Simulation summary

Compound, Space group, Functional, "⟨d_NN⟩ (Sb site, 2-fold coordination) [angstrom]"
SbGa₃N₂AsP, "Cm, no. 8", GGA-PBE, 2.221
HgZnGaSb₂, "P2/m, no. 10", GGA-PBE, 2.752
Al2B3N4Sb, Cm, GGA-PBEsol, 2.519